Computed values

Task: estimate the transition-state theory on r²SCAN+rVV10 result for the reaction GeH4(g) → GeH3* + H* (dissociative adsorption) at two neighbouring top atoms (bare Si and bare Si) on otherwise H-saturated Si(111) (1.15 nm² cell) (remark: this method missed its lab check on barriers).
Answer: log10 r (r in s⁻¹ per free site), from the gas phase at 1 Torr and 400 °C 3.1, log10 r (r in s⁻¹ per free site), from the gas phase at 1 Torr and 600 °C 3.1, log10 r (r in s⁻¹ per free site), from the gas phase at 1 Torr and 800 °C 3.2 and log10 r (r in s⁻¹ per free site), from the gas phase at 1 Torr and 1000 °C 3.2

Task: estimate the PBEsol ΔSCF on HSE06 geometries result for an N atom (bonded to 2 Si at 1.77 to 1.80 Å and 1 Ga at 1.99 Å; 2.7 Å from the defect's centre; 1.3 Å into the amorphous Si3N4 from the interface at the Ga face (0001) of GaN) at an N vacancy (charge +1; 1.5 Å into the amorphous Si3N4 from the interface at the Ga face (0001) of GaN) in a stack of Si$_3$N$_4$/GaN stack with interfaces on the polar GaN faces (remark: atoms' shifts narrowly missed their lab check; one small model of the interface; a bond of the stack has broken; includes this model's interface dipole).
Answer: N 1s core-level shift relative to the mean binding energy inside defect-free GaN 0.10 eV, N 1s initial-state shift with respect to the average binding energy in the interior of the GaN without the defect -0.19 eV and N 1s final-state shift vs. the average peak position in the interior of the pristine GaN 0.29 eV

Task: estimate the r²SCAN-D4//PBE0-D3(BJ) result for gaseous HfEt2.
Answer: S–T gap (positive when the singlet is lower) 26.3 kJ/mol

Task: estimate the rev-vdW-DF2 result for Pd in place of one Sc atom 0.2 Å below the Al/Sc-terminated Al3Sc(111) surface.
Answer: signed vertical distance of Pd above the clean slab's top atoms -0.55 angstrom, Pd off-centering distance 0.52 angstrom, distance from the palladium atom to its nearest aluminum neighbor 2.52 angstrom, Pd Bader charge -1.89 e and max. host atom displacement 0.13 angstrom

Q: What does scalar-relativistic r²SCAN give for an isolated neutral Mg–In atom pair (lowest electronic state found, spin-unrestricted)?
A: The ⟨S²⟩ at 1.1 Å is 3.75, the ⟨S²⟩ at 1.2 Å is 3.75, the ⟨S²⟩ at 1.3 Å is 3.75, the ⟨S²⟩ at 1.4 Å is 3.75, the ⟨S²⟩ at 1.5 Å is 3.75 and the ⟨S²⟩ at 1.6 Å is 3.75.

Q: What does r²SCAN-D4//PBE0-D3(BJ) give for the gas-phase reaction CH3C(CH2)OH → CH2CCH2 + H2O (remark: not checked against measurements)?
A: The reaction enthalpy at 298 K is 124.5 kJ/mol.

Task: estimate the LAK on r²SCAN geometries result for a Ga atom (neighbours O at 1.83, 1.84 and 1.86 Å; nearest metal Zn at 2.81 Å; 1.77 Å from the defect) with the most spin in its sphere at an O vacancy (charge +1; the missing O was bonded to 2 Ga and 1 Zn; nearest metals Zn at 1.8 Å, Ga at 1.8 Å, Ga at 2.3 Å, Zn at 3.5 Å and In at 3.6 Å) in amorphous 1:4:1 indium-gallium-zinc oxide (remark: not checked against measurements; a learned potential made the glass; the isotropic part lacks core polarization; this form is never the stable one in HSE06).
Answer: ⁶⁹Ga Fermi-contact hyperfine constant 1820 MHz, principal hyperfine parameter A$_{ii}$(⁶⁹Ga), smallest by absolute value 1742 MHz, ⁶⁹Ga hyperfine principal value (intermediate in magnitude) 1745 MHz and largest-magnitude principal component of the gallium-69 hyperfine interaction 1973 MHz

Q: What does transition-state theory on r²SCAN+rVV10 give for tetrakis(dimethylamido)hafnium adsorbed on a full inhibitor layer of acetic acid (bound by AcOH + NH2* → C2H3O2* + NH3; 4.3 per nm²) on amorphous Si3N4 with 4.3 NH2 and 4.3 NH per nm² (1.16 nm² cell, gas at 10 Pa) (remark: not checked against measurements; one patch of a glass that a learned potential made; the slab has a lower form; with estimated vibrations)?
A: The log10 of the equilibrium fractional coverage by the intact molecule at 250 °C, ignoring reactions is -7.7.